{"formula": "In2AuSrGe", "sg": "I4mm", "xc": "LDA", "density of electronic states g(E) within roughly 0.4 eV on either side of the Fermi level [states/eV per atom]": 0.290}
{"formula": "Al2Cu9Sc", "sg": "C2/m", "case": "neutral copper-site vacancy (7-fold site), periodic cell with 36 atoms", "xc": "r²SCAN+D3(BJ)-ATM", "remark": "doubtful: a label or description may not fit the structure that was computed", "density of electronic states g(E) within roughly 0.4 eV on either side of the Fermi level [states/eV per atom]": 0.422}
{"formula": "ZrHfGe2", "sg": "R-3m", "xc": "WC", "density of electronic states g(E) within roughly 0.4 eV on either side of the Fermi level [states/eV per atom]": 0.276}
{"formula": "Co3VZr2", "sg": "R-3m", "xc": "HSE12s", "density of electronic states g(E) within roughly 0.4 eV on either side of the Fermi level [states/eV per atom]": 0.546, "shear modulus (VRH average) [GPa]": 81.15, "E_Hill [GPa]": 212.1, "c11 [GPa]": 331.0, "c12 [GPa]": 78.04, "c13 [GPa]": 116.9}
{"formula": "Cr2LaSi2C", "sg": "P4/mmm", "case": "neutral lanthanum-site vacancy, periodic cell with 24 atoms", "xc": "BEEF-vdW", "density of electronic states g(E) within roughly 0.4 eV on either side of the Fermi level [states/eV per atom]": 0.613, "electron spin polarization in an energy window around E_F [%]": -1.30, "total spin moment m_s of the cell [Bohr magnetons]": 7.31, "largest local magnetic moment (spin contribution) [Bohr magnetons]": 1.091}
{"formula": "Y4P3Sb", "sg": "Cmmm", "xc": "vdW-DF-C09", "density of electronic states g(E) within roughly 0.4 eV on either side of the Fermi level [states/eV per atom]": 0.147}
{"formula": "Al4In4S7I", "sg": "P1", "case": "closely spaced impurity pair", "xc": "PBEsol", "density of electronic states g(E) within roughly 0.4 eV on either side of the Fermi level [states/eV per atom]": 0.062}
{"formula": "Ir4Y2GeSi3", "sg": "P-4m2", "case": "neutral antisite germanium on the iridium sublattice (site 2 of 3), periodic cell with 30 atoms", "xc": "PBEsol", "density of electronic states g(E) within roughly 0.4 eV on either side of the Fermi level [states/eV per atom]": 0.470}
{"formula": "AuSr2Sb", "sg": "P4/mmm", "case": "neutral interstitial gold, periodic cell with 32 atoms", "xc": "r²SCAN+SOC", "density of electronic states g(E) within roughly 0.4 eV on either side of the Fermi level [states/eV per atom]": 0.288}
{"formula": "SrRhAs", "sg": "P63/mmc", "case": "Y substituting for Sr, 1 in 8", "xc": "HSE06", "density of electronic states g(E) within roughly 0.4 eV on either side of the Fermi level [states/eV per atom]": 0.600}
{"formula": "Sn2YMg", "sg": "I-42m", "case": "neutral interstitial magnesium, periodic cell with 32 atoms", "xc": "LAK", "density of electronic states g(E) within roughly 0.4 eV on either side of the Fermi level [states/eV per atom]": 0.280}
{"formula": "Ra2SrPtO6", "sg": "Fm-3m", "case": "Cs substituting for Ra, 1 in 8", "xc": "HSE06", "remark": "doubtful: the cells may be in different spin or electronic states, so their differences needn't come from the stated change", "density of electronic states g(E) within roughly 0.4 eV on either side of the Fermi level [states/eV per atom]": 0.467}
{"formula": "Zn2Ca", "sg": "P63/mmc", "case": "aluminum at the zinc position (6-fold site), 1 in every 24 substituted", "xc": "HSE06", "density of electronic states g(E) within roughly 0.4 eV on either side of the Fermi level [states/eV per atom]": 0.372}
{"formula": "Mg5In", "sg": "C2/m", "case": "Ca substituting for Mg (site 3 of 3), 1 in 45", "xc": "HSE06", "remark": "doubtful", "density of electronic states g(E) within roughly 0.4 eV on either side of the Fermi level [states/eV per atom]": 0.347}
{"formula": "SnZr3N", "sg": "Cmcm", "xc": "WC", "density of electronic states g(E) within roughly 0.4 eV on either side of the Fermi level [states/eV per atom]": 0.510}
{"formula": "MgIrGe", "sg": "P-62m", "case": "In substituting for Ge (next to 3 Ir and 6 Mg), 1 in 9", "xc": "TPSS", "density of electronic states g(E) within roughly 0.4 eV on either side of the Fermi level [states/eV per atom]": 0.330}
{"formula": "W5Ti3", "sg": "C2/m", "case": "neutral antisite titanium on the tungsten sublattice (next to 4 Ti and 4 W), periodic cell with 24 atoms", "xc": "PBEsol", "density of electronic states g(E) within roughly 0.4 eV on either side of the Fermi level [states/eV per atom]": 1.066}
{"formula": "W2Nb", "sg": "P-3m1", "xc": "HSE12s", "density of electronic states g(E) within roughly 0.4 eV on either side of the Fermi level [states/eV per atom]": 0.425}
{"formula": "Hf3Si", "sg": "Pm-3n", "case": "germanium at the silicon position, doped with 12.5% germanium", "xc": "PBEsol", "density of electronic states g(E) within roughly 0.4 eV on either side of the Fermi level [states/eV per atom]": 1.066}
{"formula": "Pd4MgSb", "sg": "C2/m", "xc": "optB88-vdW", "density of electronic states g(E) within roughly 0.4 eV on either side of the Fermi level [states/eV per atom]": 0.385}
{"formula": "IrBa2O4", "sg": "P4/mmm", "case": "neutral oxygen-site vacancy, periodic cell with 28 atoms", "xc": "PBEsol", "remark": "not the ground state", "density of electronic states g(E) within roughly 0.4 eV on either side of the Fermi level [states/eV per atom]": 0.500, "electron spin polarization in an energy window around E_F [%]": -46.86, "total spin moment m_s of the cell [Bohr magnetons]": 7.91, "largest local magnetic moment (spin contribution) [Bohr magnetons]": 1.150}
{"formula": "Rh2TaMg", "sg": "P4/mmm", "case": "hafnium at the tantalum position, 1 in every 8 substituted", "xc": "AM05", "density of electronic states g(E) within roughly 0.4 eV on either side of the Fermi level [states/eV per atom]": 0.765}
{"formula": "GaRh6V", "sg": "P4/mmm", "case": "neutral rhodium-site vacancy (next to 8 Rh and 4 V), periodic cell with 32 atoms", "xc": "r2SCAN", "density of electronic states g(E) within roughly 0.4 eV on either side of the Fermi level [states/eV per atom]": 0.862}
{"formula": "Ir10Pd2Sc3La6Sb9", "sg": "C222", "case": "closely spaced impurity pair", "xc": "optB88-vdW", "density of electronic states g(E) within roughly 0.4 eV on either side of the Fermi level [states/eV per atom]": 0.661}
{"formula": "SnSi5C4Ge2", "sg": "Pmm2", "xc": "r²SCAN+D3(BJ)-ATM", "density of electronic states g(E) within roughly 0.4 eV on either side of the Fermi level [states/eV per atom]": 0.106}
{"formula": "CrB2", "sg": "P63/mmc", "case": "neutral B vacancy (site 3 of 3), 48-atom cell", "xc": "PBEsol", "density of electronic states g(E) within roughly 0.4 eV on either side of the Fermi level [states/eV per atom]": 0.435, "electron spin polarization in an energy window around E_F [%]": -0.43, "largest local magnetic moment (spin contribution) [Bohr magnetons]": 0.526}
{"formula": "SrNi2Zn3", "sg": "P6/mmm", "case": "Pt substituting for Ni, 1 in 12", "xc": "rev-vdW-DF2", "density of electronic states g(E) within roughly 0.4 eV on either side of the Fermi level [states/eV per atom]": 0.501}
{"formula": "ZnMoNb2", "sg": "P4/mmm", "case": "copper at the zinc position, doped with 25% copper", "xc": "HSE06", "density of electronic states g(E) within roughly 0.4 eV on either side of the Fermi level [states/eV per atom]": 0.432}
{"formula": "AuTi4SiN2", "sg": "P-6m2", "case": "indium at the silicon position, 1 in every 4 substituted", "xc": "r2SCAN", "density of electronic states g(E) within roughly 0.4 eV on either side of the Fermi level [states/eV per atom]": 0.451}
{"formula": "Sn4Ge11Si", "sg": "P3m1", "case": "neutral Ge vacancy (site 1 of 11), 48-atom cell", "xc": "r2SCAN", "density of electronic states g(E) within roughly 0.4 eV on either side of the Fermi level [states/eV per atom]": 0.156}
{"formula": "corundum-type Ti2O3", "sg": "R-3c", "xc": "BEEF-vdW", "remark": "doubtful: the average over energy may be far from the value at the Fermi level itself, and can even change the other way", "density of electronic states g(E) within roughly 0.4 eV on either side of the Fermi level [states/eV per atom]": 0.600}
{"formula": "RuMoNb2", "sg": "Fm-3m", "xc": "LDA", "density of electronic states g(E) within roughly 0.4 eV on either side of the Fermi level [states/eV per atom]": 0.571}